r²SCAN predicts that Bi₆TeO₁₂ in #148 has an E_f of -1.28 eV per atom.

r²SCAN predicts that TiMoC₂ in #166 has an E_f of -0.52 eV per atom.

r²SCAN predicts that BaPo in Fm-3m has an E_f of -1.88 eV per atom.

r²SCAN predicts that Mn₂Sn₃O₈ in #12 has an E_f of -1.81 eV per atom.